Calculated properties

formula & symmetry & case & theory & remark & isotropic part of the ²⁹Si hyperfine tensor [MHz] & ²⁹Si anisotropic HFCC A_aniso (A∥ = A_iso + 2A_aniso) [MHz] \\
\hline
4H-SiC & P63mc & O–Ti defect pair (O(C)–Ti(Si)), 4H polytype, charge -1, spin 1/2, on the hexagonal site of C and the quasi-cubic site of Si, about Cs symmetry, nucleus: Si with 3 C at 1.88 to 1.93 Å and 1 Ti at 2.61 Å, 2.61 Å from the atom with the most spin & r2SCAN on HSE06 geometries & the isotropic part lacks core polarization & 95.0 & 6.66 \\
Si & - & Au–Li defect pair (Au(Si)–Li(i)), charge -1, spin 1/2, about C1 symmetry, nucleus: Si with 4 Si at 2.33 to 2.36 Å, 5.92 Å from the atom with the most spin & HSE06 & the isotropic part lacks core polarization & -21.2 & -3.51 \\
α-quartz SiO2 & P3221 & F–Zr defect pair (F(O)–Zr(Si)), charge 0, spin 1/2, about C1 symmetry, nucleus: Si with 4 O at 1.61 to 1.62 Å, 4.83 Å from the atom with the most spin & r2SCAN on HSE06 geometries & this charge is never the stable one; the isotropic part lacks core polarization & -41.6 & -2.02 \\
beta-Si3N4 & - & Si–Ti defect pair (Si(N)–Ti(Si)), charge +3, spin 1, on the N site with 3 Si at a mean 1.74 Å, about Cs symmetry, nucleus: Si with 3 N at 1.70 to 1.75 Å, 2.71 Å from the atom with the most spin, mean of 2 alike & r2SCAN on HSE06 geometries & the isotropic part lacks core polarization & -18.7 & -3.14 \\
zinc blende Si0.5Ge0.5 & - & P–O defect pair (P(Ge)–O(i)), an ordered alloy, charge 0, spin 1/2, about Cs symmetry, nucleus: Si with 4 Ge at 2.40 to 2.41 Å, 5.99 Å from the atom with the most spin, mean of 2 alike & r2SCAN on HSE06 geometries & this charge is never the stable one; probably depends on the cell's size; sensitive to the k-mesh; the isotropic part lacks core polarization & -21.7 & -1.04 \\